DFT (PBEsol) predicts that the (010) surface of Ca2Pt2GaSn3 [Cm] (6.6 Å film) has a mean nearest-neighbor separation of 2.720 Å, a vertical distance between the film's topmost and bottommost nuclei of 4.884 Å and a minimum atomic pair distance r_min of 2.479 Å.